Computed values

Ru(0001) with 1.0 F/nm² on the terrace, etch step *RuO3 + *F → RuO3F(g) (the Ru is an adatom, and takes F from the terrace), A = 1.01 nm² per surface cell
functional: r2SCAN+rVV10
remark: not checked against measurements; a structure isn't fully relaxed; other bonds change too; the open-shell product is less sure
product desorption energy: 5.79 eV
desorption energy of the gas-phase product from its most stable adsorbed configuration found: 5.73 eV

Si(111), with one H on each top Si atom, etch step (*Si)3SiH + I(g) → (*Si)3Si• + HI(g) (I• taking H), 1.15 nm² cell
functional: HSE06-D3(BJ)//r2SCAN+rVV10 with a CCSD(T) cluster correction
remark: not checked against measurements; the product is barely a minimum
desorption energy of the gas-phase product: 0.23 eV

OH-terminated a-SiO$_2$, 4.1 OH/nm², etch step (*O)3Si(OH) + HF(g) + H2O(g) → (*O)2SiF(OH) + *OH + H2O(g) (HF breaking the Si-O back bond, with H2O as the proton's relay), one Si at the site coordinated before the step to O at 1.59, 1.61, 1.64 and 1.65 Å, 1.45 nm² simulation cell
functional: r2SCAN+rVV10
remark: not checked against measurements; a better way to the gas may need less; one patch of a glass that a learned potential made; one site of one small amorphous model; the surface is metastable, as it has a lower form
product desorption energy: 0.79 eV

W(110), with half a layer of O in threefold hollows (2×1), etch step *W + *OH + HF(g) → *W-F + H2O(g) (HF turning OH into H2O; once the site has reacted with 1 HF), A = 1.13 nm² per surface cell
functional: RPBE//r2SCAN+rVV10
remark: not checked against measurements; a better way to the gas may need less
product desorption energy: 0.28 eV

chlorine-terminated Si(001)-2×1 surface, reaction GeH4(g) + Cl* → GeH3* + HCl(g) (exchange with a surface group; the two bonds swap partners) at a surface Ge atom next to Ge, lateral cell area of 2.36 nm²
functional: r2SCAN+rVV10
remark: not checked against measurements; includes a rearrangement after desorption
desorption energy of the gaseous product: -0.13 eV

(10$\bar{1}$0) surface of β-Si$_3$N$_4$ terminated by NH$_2$ (4.5 nm⁻²) and NH (4.5 nm⁻²), etch step (*N)3Si(NH2) + HF(g) + HF(g) → (*N)2SiF(NH2) + *NH + HF(g) (HF breaking the Si-N back bond, with a second HF as the proton's relay), 1.32 nm² slab model
functional: rev-vdW-DF2//r2SCAN+rVV10
remark: not checked against measurements; a better way to the gas may need less
desorption energy of the gas-phase product: 0.91 eV

Ge(110), with one H on each top Ge atom, etch step (*Ge)(*GeH)2GeH + HBr(g) → (*Ge)(*GeH)2GeBr + H2(g) (HBr replacing H), 1.36 nm² cell
functional: HSE06-D3(BJ)//r2SCAN+rVV10
remark: not checked against measurements; includes a rearrangement after desorption
desorption energy of the gas-phase product: -0.56 eV

aminated (001) monoclinic HfO$_2$ covered by 3.8 bridging NH$_2$ and 3.8 bridging OH per square nanometre, etch step *Hf + *NH2 + HF(g) → *Hf-F + NH3(g) (HF turning NH2 into NH3), A = 1.06 nm² per surface cell
functional: ωB97M-V//r2SCAN+rVV10
remark: not checked against measurements; a better way to the gas may need less; the surface is metastable, as it has a lower form
product desorption energy: 1.26 eV

Ir(111) with 3.9 F per nm² on its terrace, etch step *IrF + *F → IrF2(g) (the Ir is an adatom, and takes F from the terrace), 1.02 nm² cell
functional: rev-vdW-DF2//r2SCAN+rVV10
remark: not checked against measurements; its electronic state is in doubt; the open-shell product is less sure; the product is barely a minimum
product desorption energy: 3.75 eV

AlN(0001) with 75% of the top-layer Al atoms terminated by NH$_2$ and 25% by NH$_3$, etch step *Al + *NH2 + HI(g) → *Al-I + NH3(g) (HI turning NH2 into NH3), 1.00 nm² slab model
functional: r2SCAN+rVV10
remark: not checked against measurements; a better way to the gas may need less; other bonds change too; the polar slab has an unscreened field
desorption energy of the gas-phase product: 1.95 eV

bare (0001) face of alpha-phase Al$_2$O$_3$, etch step *OH + *OH → *O + H2O(g) (H2O forming from OH and a neighbouring OH; once the site has reacted with 2 HCl), A = 1.37 nm² per surface cell
functional: rev-vdW-DF2//r2SCAN+rVV10
remark: not checked against measurements
product desorption energy: 1.18 eV

OH-covered a-Ta$_2$O$_5$ with 4.7 OH nm⁻², reaction O-H* + O-Hf(NMe2)3* → (O)2Hf(NMe2)2* + HNMe2 (later ligand exchange; following O-H* + Hf(NMe2)4 → O-Hf(NMe2)3* + HNMe2; the grafted Hf is bonded to one O and one OH of the surface), lateral cell area of 1.27 nm²
functional: r2SCAN+rVV10
remark: not checked against measurements; one patch of a glass that a learned potential made
desorption energy of the gaseous product: 1.82 eV